DFT results

Tc-substituted 2H-WS2 (P63/mmc, 4.17% of W replaced, N_Tc = 7.7×10²⁰ cm⁻³), bulk layered host, neutral dopants in periodic supercell geometry, lattice held at undoped r2SCAN+rVV10 values, site sym. mm2, w/o SOC | LAK on r2SCAN+rVV10 geometries (remark: not checked against measurements; another form is close in energy, and other methods may prefer it; the conduction band edge is ill-defined) | shift on doping of the fourth-lowest level into which the conduction band edge splits (minority spin): 0.109 eV | spectral weight of the fourth-lowest level into which the conduction band edge splits (minority spin): 17 %
4H-SiC:S (P63mc, [S] = 1.3×10²¹ cm⁻³, 2.78% of Si sites), ordered neutral dopants, h site next to 4 C, undoped-host r2SCAN lattice, site symmetry Cs, no SOC | TASK on r2SCAN geometries (remark: not checked against measurements; another form is close in energy, and other methods may prefer it; the conduction band edge is ill-defined) | ΔE of the fourth-lowest split CBM level relative to the undoped CBM: 0.582 eV | relative spectral weight of the fourth-lowest level of the split CB edge: 17 %